First-principles data

With PBE, we obtain for BaYbPBr (R3m) (-2.4% uniaxial strain along [0001]) (remark: 4f levels left out) a calculated band-gap energy of 1.38 eV.
Calculations on ordered GaP₀.₂₅As₀.₅Sb₀.₂₅ (Cm) with PBEsol yield a V/N of 23.4 Å³/atom.
Calculations on Bi2RuFeO6 (R3) (+0.5% biaxial strain in the (0001) plane) with PBEsol yield a net magnetic moment μ of 0.39 μB per atom.
With PBE, we obtain for ZrNi3C4 (P63/m) a maximum spin magnetic moment on a single atom of 0.000 μ_B.